Simulation summary

Ni2AuIn2 (P3m1), at 4 GPa | r2SCAN | density of states within about 0.2 eV of the Fermi energy 0.486 states/eV per atom
orthorhombic Ta₂FeIr₃ (Cmmm, no. 65) | TM | density of states within about 0.2 eV of the Fermi energy 0.440 states/eV per atom
rhombohedral Au₂Pb₅ (R-3m, no. 166), at 1.5 GPa | r2SCAN | density of states within about 0.2 eV of the Fermi energy 0.503 states/eV per atom
face-centered cubic molybdenum | PBEsol+SOC | density of states within about 0.2 eV of the Fermi energy 1.246 states/eV per atom | average Fermi velocity 5.467 10⁵ m/s | energy relative to bcc 433.9 meV atom⁻¹
NbAuMg (P63/mmc) | AM05 | density of states within about 0.2 eV of the Fermi energy 0.844 states/eV per atom
tetragonal In₆GaBi (P4/mmm, no. 123), -1.5% biaxial strain in the (100) plane | PBEsol | density of states within about 0.2 eV of the Fermi energy 0.483 states/eV per atom | ⟨σ∥⟩ (tension positive) -0.641 GPa
tetragonal Ba₂Sr₂Zn (I4/mmm, no. 139), +1.5% uniaxial strain along [100] | r2SCAN | density of states within about 0.2 eV of the Fermi energy 1.175 states/eV per atom | E_strain 0.776 meV atom⁻¹ | uniaxial stress (tension positive) 0.337 GPa
tetragonal Y₄Au₃Zn (P4/mmm, no. 123), -2% biaxial strain in the (001) plane | SCAN+rVV10 | density of states within about 0.2 eV of the Fermi energy 0.529 states/eV per atom
tetragonal SrNi₂Si₂ (I4/mmm, no. 139) | HSE06 | density of states within about 0.2 eV of the Fermi energy 0.412 states/eV per atom
tetragonal ZnCoSe₂ (P-4m2, no. 115) | LDA (remark: not the ground state) | density of states within about 0.2 eV of the Fermi energy 0.972 states/eV per atom | average Fermi velocity 1.878 10⁵ m/s | spin polarisation near the Fermi level -42.64 % | largest on-site spin moment 1.966 μ_B
tetragonal ZrTaRu₂ (P4/mmm, no. 123), +1.2% uniaxial strain along [100] | PBEsol | density of states within about 0.2 eV of the Fermi energy 0.864 states/eV per atom | average Fermi velocity 3.260 10⁵ m/s | E_strain 1.824 meV atom⁻¹ | uniaxial stress (tension positive) 2.549 GPa
orthorhombic TiSi₂ (titanium disilicide) (Cmmm, no. 65) | PBEsol | density of states within about 0.2 eV of the Fermi energy 0.345 states/eV per atom
orthorhombic In₂CuTiS₄ (Amm2, no. 38) | TASK | density of states within about 0.2 eV of the Fermi energy 0.529 states/eV per atom
WRhNi2 (I4/mmm), -1.5% biaxial strain in the (100) plane, other dimensions held | HSE06 | density of states within about 0.2 eV of the Fermi energy 0.449 states/eV per atom | average Fermi velocity 4.978 10⁵ m/s
monoclinic TiMo₂Si₃Ge₃ (C2, no. 5), +1.2% uniaxial strain along [010] | PBEsol | density of states within about 0.2 eV of the Fermi energy 0.398 states/eV per atom | E_strain 1.943 meV atom⁻¹ | uniaxial stress (tension positive) 3.560 GPa
tetragonal Y₂Ni₄AlSi₃ (P-4m2, no. 115) | r2SCAN-L | density of states within about 0.2 eV of the Fermi energy 0.544 states/eV per atom